First-principles data

Q: What does M06 give for RbScTe2 (No. 160)?
A: The theoretical band gap is 2.3 eV.